With AM05, we obtain for LiLa₃ [Pm3̄m] (remark: doubtful: the cell and its end members may not have kept one structure) an energy of mixing from La and Li in the Fm-3m structure of 149.1 meV/atom.